DFT results

Within r²SCAN+SOC, a lead atom occupying a magnesium lattice site (site 3 of 3) in Ir4NbMg3 (P4/mmm) (site fraction 1/12) (remark: doubtful: it includes the strain energy of another functional's geometry) is found to have an energy of substitution of 1.71 eV.
An iodine atom occupying a tellurium lattice site in HfSTe (P-3m1) (site fraction 1/8) was studied in PET-OMAD-S (machine-learned potential) (remark: doubtful: it includes the strain energy of another functional's geometry), where its energy of substitution equals -0.29 eV.